gas-phase dissociation Mo(NtBu)2(NH2)2⁺ → Mo(NtBu)2(NH2)⁺ + NH2
functional: ωB97M-V//ωB97X-D3(BJ)
remark: not checked against measurements
0 K dissociation energy: 2.80 eV